Si-N bond breaking in silicon nitride (modeled by the cluster Si(NH$_2$)$_2$(OH)-N(SiH$_3$)$_2$) by an aqueous F⁻/NH$_4$⁺ etchant, 1 M pre-complexed etchant, +3 explicit H2O, associative route
functional: ωB97M-V/SMD//B3LYP-D4
remark: this method missed its lab check
Gibbs free energy of the reactant complex relative to the separated reactants at 25 °C: 11.6 kJ mol⁻¹
ΔG$_{TS1}$ relative to the sum of the isolated reactants (Si–F bond making, T = 25 °C): 46.9 kJ mol⁻¹
ΔG of the first intermediate (adduct) vs. separated reactants at 25 °C: -2.0 kJ mol⁻¹
relative Gibbs energy of TS2 (hydrogen transfer, 25 °C, separated reactants as zero): 41.8 kJ mol⁻¹
G(INT2, adduct) − G(separated reactants) at 25 °C: 29.4 kJ mol⁻¹
relative Gibbs energy of TS3 at 25 °C (Si-O bond formation and H transfer, separated reactants = 0): 50.3 kJ mol⁻¹